1. CuAl<sub>2</sub>O<sub>4</sub> spinel: r2SCAN formation energy -2.51 eV/atom; vs measured: formation enthalpy -1823 kJ/mol (298 K)
2. Cu<sub>5</sub>Au<sub>4</sub>Al (No. 2): r2SCAN crystallographic density D<sub>x</sub> 13.24 g/cm^3, energy relative to competing phases 10 meV atom⁻¹, atomization energy per atom 3.78 eV/atom, density of states at the Fermi energy 0.29 per eV per atom